DFT results

Q: What does r2SCAN give for CuGeSc₂ (space group P2₁/m, #11)?
A: The mean Bader charge (Sc) is 1.50 e, the mean Bader charge (Cu) is -1.25 e and the mean Bader charge (Ge) is -1.75 e.

Q: What does r2SCAN give for Cs₂HfMo₃O₁₂ (space group C2/c, #15)?
A: The field gradient Vzz (Cs) is 3.84 ×10²¹ V/m², the field gradient's asymmetry (Cs) is 0.64, the quadrupole coupling size (Cs) is 0.319 MHz, the highest NQR line (Cs) is 0.065 MHz, the field gradient Vzz (Hf) is 7.92 ×10²¹ V/m² and the field gradient's asymmetry (Hf) is 0.93.

Task: estimate the r2SCAN result for O₆SYb₂ (space group C2/c, #15).
Answer: energy above hull 0.0 meV/atom, cohesive energy 5.34 eV/atom, density 7.72 g/cm³ and formation energy with spin-orbit coupling -2.695 eV/atom

Q: What does r2SCAN+rVV10 shifted to the HSE06 gap give for C₁₄H₂₁BrO₃ (space group P2₁, #4)?
A: The refractive index at 589 nm (at 41° from a) is 1.65, the refractive index at 589 nm (along b) is 1.69 and the refractive index at 589 nm (at 26° from c) is 1.74.